Calculated properties

[PBEsol] Au4NI (space group I-4m2), (100) surface, 10.8 Å film: density of electronic states g(E) within roughly 0.2 eV on either side of the Fermi level = 0.141 states/eV per atom
[PBEsol] tetragonal Ta₂Si (space group I4/mcm, tetragonal): density of electronic states g(E) within roughly 0.2 eV on either side of the Fermi level = 0.556 states/eV per atom
[WC] (1 1 0)-oriented rock-salt ZrN surface, t_film = 11.2 Å: density of electronic states g(E) within roughly 0.2 eV on either side of the Fermi level = 0.402 states/eV per atom
[PBE] tetragonal CuCoAl₂ (space group P4/mmm, tetragonal): density of electronic states g(E) within roughly 0.2 eV on either side of the Fermi level = 0.464 states/eV per atom, mean carrier speed at the Fermi energy = 4.491 10⁵ m/s
[PBE+D3(BJ)] rhombohedral ordered PtS₀.₅Te₀.₅ (space group R3m, rhombohedral), two-dimensional structure, layer count 3: density of electronic states g(E) within roughly 0.2 eV on either side of the Fermi level = 0.528 states/eV per atom
[PBEsol] (1 0 0)-oriented eta2-AlCu surface (space group C2/m, monoclinic), t_film = 13.7 Å: density of electronic states g(E) within roughly 0.2 eV on either side of the Fermi level = 0.269 states/eV per atom
[PBEsol] (1 1 0)-oriented tetragonal Ti₂AuCu surface (space group P4mm, tetragonal), t_film = 4.5 Å: density of electronic states g(E) within roughly 0.2 eV on either side of the Fermi level = 1.191 states/eV per atom
[PBE] trigonal TiPtSe₂Te₂ (space group P3m1, trigonal), two-dimensional structure, layer count 2: density of electronic states g(E) within roughly 0.2 eV on either side of the Fermi level = 0.373 states/eV per atom